First-principles data

r²SCAN run on Sc3Ti2NbN6 (C2/m) (remark: metallic, and in good metals electrons carry most of the heat) finished: Pugh's ratio B/G = 1.41, compressional wave velocity = 9.69 km/s, shear-wave speed c_s = 5.85 km/s, average acoustic velocity = 6.47 km/s, Debye temperature = 880 K, κ_min = 2.5 W m-1 K-1
r²SCAN run on La2IrZn3Ga4 (P-4m2) (remark: metallic, and in good metals electrons carry most of the heat) finished: Pugh's ratio B/G = 2.38, compressional wave velocity = 4.16 km/s, shear-wave speed c_s = 2.16 km/s, average acoustic velocity = 2.41 km/s, Debye temperature = 268 K, κ_min = 0.66 W m-1 K-1